Simulation summary

transition-state theory on rev-vdW-DF2//r2SCAN+rVV10 predicts that the reaction GeH3CH3(g) → GeH2CH3* + H* (dissociative adsorption) at the two atoms of one dimer (bare Si and bare Si) on otherwise H-covered Si(001) with a (2×1) reconstruction (surface cell area 2.36 nm²) (remark: r2SCAN+rVV10 missed its lab check on barriers) has a decadic logarithm of the rate per available site in 1/s, from the gas phase over the barrier, at 1 Torr and 400 °C of 2.4, a decadic logarithm of the rate per available site in 1/s, from the gas phase over the barrier, at 1 Torr and 600 °C of 2.2, a decadic logarithm of the rate per available site in 1/s, from the gas phase over the barrier, at 1 Torr and 800 °C of 2.2, a decadic logarithm of the rate per available site in 1/s, from the gas phase over the barrier, at 1 Torr and 1000 °C of 2.2, a log k (base 10, s⁻¹) referenced to the adsorbed state, T = 400 °C of 9.7 and a log k (base 10, s⁻¹) referenced to the adsorbed state, T = 600 °C of 10.2.
transition-state theory on HSE06-D3(BJ)//r2SCAN+rVV10 with a CCSD(T) cluster correction predicts that the reaction O-H* + SiH2I2 → O-SiHI2* + H2 (first ligand exchange) on a-SiO2 at a surface coverage of 4.1 OH/nm² (1.45 nm² surface cell) (remark: r2SCAN+rVV10 missed its lab check on barriers; a lower path may exist; one patch of a glass that a learned potential made) has a decadic logarithm of the rate of passage over the barrier (s⁻¹ per empty site) starting from gas at 1 Torr and 100 °C of -9.9, a decadic logarithm of the rate of passage over the barrier (s⁻¹ per empty site) starting from gas at 1 Torr and 200 °C of -7.9, a decadic logarithm of the rate of passage over the barrier (s⁻¹ per empty site) starting from gas at 1 Torr and 300 °C of -6.6, a decadic logarithm of the rate of passage over the barrier (s⁻¹ per empty site) starting from gas at 1 Torr and 400 °C of -5.7, a decadic logarithm of the unimolecular rate constant (s⁻¹) for reaction of the adsorbed complex at 100 °C of -9.3 and a decadic logarithm of the unimolecular rate constant (s⁻¹) for reaction of the adsorbed complex at 200 °C of -5.0.
transition-state theory on r2SCAN+rVV10 gives the reaction Ge2H6(g) → GeH3* + GeH3* (dissociative adsorption) at two bonded surface atoms (bare Ge and bare Ge) on Si(110) surface with its remaining dangling bonds terminated by H (surface cell area 1.25 nm²) (remark: this method missed its lab check on barriers) a decadic logarithm of the rate per available site in 1/s, from the gas phase over the barrier, at 1 Torr and 400 °C of -0.8, a decadic logarithm of the rate per available site in 1/s, from the gas phase over the barrier, at 1 Torr and 600 °C of -0.2, a decadic logarithm of the rate per available site in 1/s, from the gas phase over the barrier, at 1 Torr and 800 °C of 0.2, a decadic logarithm of the rate per available site in 1/s, from the gas phase over the barrier, at 1 Torr and 1000 °C of 0.6, a log k (base 10, s⁻¹) referenced to the adsorbed state, T = 400 °C of 7.1 and a log k (base 10, s⁻¹) referenced to the adsorbed state, T = 600 °C of 8.3.
transition-state theory on HSE06-D3(BJ)//r2SCAN+rVV10 predicts that the etch step (*Ge)(*GeH)2GeH + H2O(g) → (*Ge)(*GeH)GeH(OH) + *GeH2 (H2O breaking the Ge-Ge chain bond) on Ge(110) surface with each topmost Ge atom bonded to one H atom (1.36 nm² supercell) (remark: r2SCAN+rVV10 missed its lab check on barriers) has a log base 10 of the number of barrier crossings per second per open site from the gas at 25 °C and 1 Torr of -27.3, a log base 10 of the number of barrier crossings per second per open site from the gas at 250 °C and 1 Torr of -14.5, a log base 10 of the number of barrier crossings per second per open site from the gas at 600 °C and 1 Torr of -7.6 and a decadic logarithm of the barrier-crossing rate constant in s⁻¹ from the adsorbed state at 25 °C of -20.6.